Simulation summary

When Ge4Te3Se [R3m, rhombohedral] is calculated with HSE06 hybrid DFT, the computed least direct gap is 0.48 eV.

We ran r2SCAN+U on Tl2CoPdF6 [P4/mmm] and found that its computed least direct gap is 1.96 eV.

We ran HSE06 hybrid DFT on ErVO4 [I41/a] (remark: 4f levels left out) and found that its computed least direct gap is 4.27 eV.

We ran DFT (PBE) on orthorhombic ZnSiN2 [Pna2_1, orthorhombic] and found that its computed least direct gap is 3.48 eV.

When Ca5(BO3)3F [Cm] is calculated with r2SCAN meta-GGA, the computed least direct gap is 4.91 eV.

We ran HSE06 hybrid DFT on BaLaAgTe3 [Cmcm, orthorhombic] and found that its computed least direct gap is 1.84 eV.

When CsCu3S2 [P-3m1] is calculated with HSE06 hybrid DFT, the computed least direct gap is 2.88 eV.

We ran r2SCAN meta-GGA on SrLuCuCoO5 [P4mm, tetragonal] and found that its computed least direct gap is 0.78 eV.

We ran DFT (PBE) on Cs2Fe2O3Cl2 [R32] and found that its computed least direct gap is 1.51 eV.

We ran r2SCAN+rVV10 on TiOF [Cmmm, orthorhombic] and found that its computed least direct gap is 0.42 eV.

We ran HSE06 hybrid DFT on TaBS4 [I222] and found that its computed least direct gap is 2.62 eV.

When CsBiCl6 [F-43m, cubic] is calculated with HSEsol, the computed least direct gap is 1.87 eV, the density is 3.22 g/cm³ and the energy above competing phases is 93 meV/atom.

When MgWO4 [F-43m] is calculated with HSE06 hybrid DFT, the computed least direct gap is 6.65 eV, the density is 2.89 g/cm³ and the energy above competing phases is 15 meV/atom. As measured, MgWO4 (P2/c) has a density of 6.89 g/cm³. As measured, MgWO4 (wolframite, P2/c) has a band gap of 4.06 eV (direct, optical absorption).

When LiSrHTe [P3m1, trigonal] is calculated with DFT (PBE), the computed least direct gap is 3.12 eV.

We ran HSEsol on AgSbSe2 [P-3m1] and found that its computed least direct gap is 0.79 eV, its density is 6.90 g/cm³ and its energy above competing phases is 54 meV/atom. Experimentally, AgSbSe2 (halite, Fm-3m) has a density of 6.6 g/cm³.

When AsO2Cl3 [P-1, triclinic] is calculated with r2SCAN+D4, the computed least direct gap is 2.96 eV.